Calculated properties

With LDA, we obtain for o-HfO2 (Pca2_1) anion-codoped with N (1.56% of the anion sites) and H (1.56% of the anion sites) (zero stress, Hf32O62NH supercell, homogeneous switching via Pbcm with O atoms crossing the cation planes) (remark: the same calculation in r2SCAN+rVV10 missed its lab check; real films switch at far lower fields) an intrinsic coercive field from the maximum slope of the switching path, forward of 20.4 MV/cm and an Ec,int from the path's maximum slope, backward direction of 20.3 MV/cm. With ωB97X-D3(BJ), we obtain for the gas-phase protolysis MnCp2 + HCl → MnCpCl + CpH (remark: a ground state's spin is unsure) an activation entropy at 298 K and 1 bar (from separated reactants, sextet path) of -140.5 J/(mol K) and a zero-point contribution to the activation enthalpy (from separated reactants, sextet path) of 2.9 kJ/mol. Calculations on an additional ruthenium atom in the amorphous SnO2 matrix (Fermi level in the centre of the gap) with HSE06 on r2SCAN geometries (remark: not checked against measurements; a learned potential made the glass; the cell was lower at charge +1, +2, +3 and +4, which isn't counted; charge or spin leaves the guest in some cells; an electronic state is unsure) yield a thermodynamically stable charge state of 0.00 e. Calculations on a surface Hf atom (bonded to 6 O, and to O of the adsorbate; 1.5 Å below the adsorbate-free surface's top heavy atom; one of 2 alike) beside intact adsorbed Hf(OtBu)4 on surface-hydroxylated m-HfO2(-111) (2.3 OH_t and 2.3 OH_br per nm²) (adsorbed at a surface density of 0.57 × 10¹⁴ per cm²) with PBEsol ΔSCF on r2SCAN+rVV10 geometries (remark: its lab check passed, but had no case like this; its calibration, in a metal, may not carry over; less sure for a transition metal in a compound) yield a BE(Hf 4f7/2) relative to E_vac of the surface prior to adsorption (single-line experimental calibration) of 20.95 eV. With r2SCAN with HSE06 band edges, we obtain for platinum replacing lanthanum (Pt_La) in C-type lanthanum sesquioxide (substitutional on Wyckoff letter d (multiplicity 24), surrounded by 6 oxygen atoms averaging 2.45 Å away) (remark: spin-orbit coupling matters here, and is left out; less sure for a partly filled d or f shell; r2SCAN misplaces the host's 4f levels; a charge may not be stable; the host's gap may be too narrow) a (+1/0) charge transition level above the VBM of 1.85 eV, a (+1/0) charge transition level below the CBM of 3.08 eV, a (0/-1) charge transition level above the VBM of 2.08 eV and a (0/-1) charge transition level below the CBM of 2.84 eV. With rev-vdW-DF2, we obtain for a single I_Si defect in the first atomic layer of Ti5Si3(0001) (Si/Ti termination) (I displaced from the lattice site after relaxation) (remark: this method missed its lab check on pure metals; reference state: run without spin, though it may be magnetic) an energy of segregation from the corresponding site 5.1 Å deep to this site (negative if favorable) of -3.44 eV. Calculations on the etch step (*N)(*O)2SiF + HF(g) + H2O(g) → (*N)(*O)SiF2 + *OH + H2O(g) (HF breaking the Si-O back bond, with H2O as the proton's relay) on amorphous Si2N2O with 1.7 NH2, 3.4 OH and 3.4 NH per nm² (at the Si that starts bonded to F at 1.59, O at 1.62, O at 1.62 and N at 1.70 Å, whose 1.62 Å bond breaks, 1.18 nm² cell) with r2SCAN+rVV10 (remark: not checked against measurements; a better way to the gas may need less; its edge-sharing tetrahedra may be unusually reactive; one patch of a glass that a learned potential made; one site of one small amorphous model; the surface is metastable, as it has a lower form) yield an E_des of the gaseous product of 0.64 eV. Calculations on the band of the Al-O stretch of O bonded to Al and two Zn (one mode per cell) at the reacting site after the step O-AlCl2* + H2O → O-AlCl(OH)* + HCl (earlier: AlCl3 monomer binds at O-H and loses Cl as HCl) on amorphous InGaZnO4 with 6.9 OH/nm² (1.2 nm² supercell) with rev-vdW-DF2 (remark: one small patch, and a learned potential made the glass; the product may have lower forms) yield an average length of the stretching bonds of 1.747 Å. Calculations on germanium replacing phosphorus (Ge_P) in ordered In0.5Al0.5P (P-4m2) (each chemical potential set to the energy per atom of the pure element) with HSE (remark: not checked against measurements) yield a defect formation energy E^f for a mid-gap Fermi level of 1.71 eV, an energetically most favorable charge state, Fermi level halfway between VBM and CBM of -1 e, a formation energy at the VBM for charge state +1 of 1.94 eV, a formation energy at the VBM for charge state 0 of 2.19 eV and a formation energy at the VBM for charge state -1 of 2.84 eV. Calculations on the splitting of surface-bound CH3CH2OH into surface-bound CH3CHOH and H on the rhodium (111) surface already carrying 1.9 cyclopentadienyl ligands per square nanometer (1.57 nm² surface supercell) with rev-vdW-DF2 (remark: this method missed its lab check on clean surfaces' barriers) yield a reaction barrier measured from the adsorbed reactant of 0.62 eV and a reverse barrier referenced to the products adsorbed separately of 0.73 eV. Calculations on the recoil ejection of Mo from the surface of H/Mo(110) at a coverage of 21.5 atoms/nm² (Mo given momentum along the outward surface normal, 10 Mo-Mo and 4 Mo-H bonds to the rest of the surface, Δz = 1.17 Å below the highest atom, 0.84 nm² cell, 0 K) with r²SCAN yield a mean length of the Mo-Mo bonds anchoring it to the surface, before the kick of 2.93 Å, a ⟨d(Mo-H)⟩ to the surface before the kick of 1.90 Å, an initial Bader charge of the Mo recoil atom of 0.52 e, an average Bader charge on the bonded H neighbours prior to recoil of -0.30 e and an average Bader charge on the bonded Mo neighbours prior to recoil of 0.27 e. Calculations on the reaction F* + H* → HF(g) (recombinative desorption) at the two atoms of one dimer (Ge-F and Sn-H) on otherwise chlorine-covered germanium (001)-(2×1) surface (surface cell area 2.56 nm²) with rev-vdW-DF2//r2SCAN+rVV10 (remark: not checked against measurements) yield an energy change of reaction, final state = separated products of 0.75 eV, a pre-desorption reaction energy (to adsorbed products) of 0.18 eV and a ΔE_des of the gaseous product of 0.57 eV. Calculations on the reactant complex of the gas-phase ligand exchange PtH(CH3)2Cp + AlH3 → PtH2(CH3)Cp + AlH2(CH3) (multiplicity: singlet) with ωB97M-V//ωB97X-D3(BJ) (remark: not checked against measurements) yield an enthalpy relative to the separated reactants at 298 K of -52.2 kJ mol⁻¹. With r2SCAN on HSE06 geometries, we obtain for O on N's site next to a vacancy of B in BN (F-43m) (charge 0, spin 1, about C3v symmetry, nucleus: N with 4 B at 1.56 to 1.58 Å, 2.46 Å from the atom with the most spin, mean of 3 alike) an e²Qq/h (¹⁴N) of 0.12 MHz and a local spin population from Voronoi analysis of 0.035 electrons. Calculations on the vapor-phase ligand metathesis of BBr3 with SiH2Cl2 giving BHBr2 and SiHBrCl2 with ωB97X-D3(BJ) yield a singlet TS entropy relative to isolated reactants (T = 298 K, p = 1 bar) of -169.1 J/(mol K) and a zero-point energy correction to the activation enthalpy from separated reactants (singlet pathway) of 6.1 kJ mol⁻¹. Calculations on GaSb (F-43m) with Ge on 1.56% of the Sb sites (2.7×10²⁰ cm⁻³) (periodic array of neutral dopants, at the undoped r2SCAN+rVV10 lattice, no spin-orbit coupling) with TASK on r2SCAN geometries (remark: the same calculation in HSE06 missed its lab check) yield a doping-induced increase in optical bandgap of 0.293 eV, an optical effective mass of holes m*_opt of 0.294 m₀ and an unscreened plasma energy ħω_p of 1.13 eV. With RPBE//r2SCAN+rVV10, we obtain for a neutral As atom on N's site in H-covered AlN(0001) (H on three top atoms in four, 1.00 nm² cell) (remark: r2SCAN+rVV10 missed its lab check; includes a rearrangement of the surface) a segregation energy from the sixth atomic layer to the second atomic layer (negative if favourable) of -3.15 eV and a segregation energy from the sixth atomic layer to the fourth atomic layer (negative if favourable) of -0.62 eV. With optB88-vdW//rev-vdW-DF2, we obtain for MoCl5* → MoCl4* + Cl* on Si-terminated tetragonal MoSi2(112) with 4.8 Cl/nm² preadsorbed (1.24 nm² surface supercell) (remark: the same calculation in rev-vdW-DF2 missed its lab check on clean surfaces' barriers; the surface itself rearranges; the layer rearranges into a higher form than its reference, and a lower one may exist; it may split as it lands) a reaction barrier measured from the adsorbed reactant of 0.52 eV. Calculations on an isolated Mo atom adsorbed at the B-type ledge of Ag(111) (triangular microfacet geometry) with r2SCAN+rVV10 (remark: the adatom is metastable, as it's lower once it enters or rearranges the surface) yield an energy change on moving from the terrace to the foot of the step of -0.678 eV. Calculations on the nickel-selenium pair (Ni_i–Se_Si) in c-elemental silicon (total spin moment of 0 μB in the +2 charge state and 1 μB in the +1 charge state) with HISS (remark: this method missed its lab check) yield a (+2/+1) charge transition level above the VBM of 0.74 eV and a (+2/+1) charge transition level below the CBM of 0.68 eV. Calculations on a Si dangling bond with mixed back-bonding (two O, one Si) near SiO2-covered Si(111) (1.4 Å into the amorphous SiO2 from interface 1, total charge 0, reaction: Si• + H2 → Si-H + H) with HISS (remark: one path at one site in one model; an end point may not be fully relaxed; the same calculation in HSE06 missed its lab check) yield an E(separated products) − E(separated reactants) of 0.62 eV. Calculations on an O atom (bonded to 3 In and 1 Zn; 2.84 Å from the defect) at interstitial H (charge -1; as H on metal; nearest metals In at 1.9 Å, In at 2.0 Å, Zn at 2.9 Å, In at 3.1 Å and In at 3.1 Å) in a-In-Zn-O (cation ratio In:Zn = 2:1) with r²SCAN (remark: not checked against measurements; a learned potential made the glass; usually not the lowest form at this charge; without the cell's charged background, about 0.2 eV higher per unit of positive charge; with the core hole its sign may differ) yield an initial-state O 1s core-level shift (CLS) from the mean O binding energy in the defect-free film of 0.21 eV and a defect-induced initial-state shift in the O 1s binding energy of the same atom of 0.13 eV. With HSE06 on r2SCAN geometries, we obtain for an O atom (bonded to 3 Ga; 3.05 Å from the defect) at an O vacancy holding one H (charge +1; as H on metal; the missing O was bonded to 3 Ga; nearest metals Ga at 1.8 Å, Ga at 1.9 Å, Ga at 2.8 Å, Ga at 3.5 Å and Ga at 3.7 Å) in a-Ga-Zn-O (cation ratio Ga:Zn = 2:1) (remark: such values missed their lab check; a learned potential made the glass; includes a lasting rearrangement of the glass; the sign means little, as η is near 1) a ¹⁷O NMR quadrupolar coupling parameter C_Q of 5.50 MHz. With HSE, we obtain for Pt on Al's site in alpha-Al2O3 (R-3c) (net spin 1 μB at charge -2 and 0 μB at charge -3) (remark: one charge is never the lowest (negative U); such values missed their lab check) a luminescence band width at 0 K for capture of a hole by the defect with charge -3 of 0.61 eV.